Simulation summary

Compound	System	Functional	Remark	Added thermal resistivity at 300 K [m K/kW]
β-Si3N4	Au_i center, direction-averaged, q = +1, n_def = 1e20 cm⁻³, carrier-phonon scattering not included	r²SCAN + T-matrix and Boltzmann transport	this method missed its lab check on dopants that give free carriers; the defect's scattering is probably a little low; this method makes the pure crystal's conductivity far too high	3.7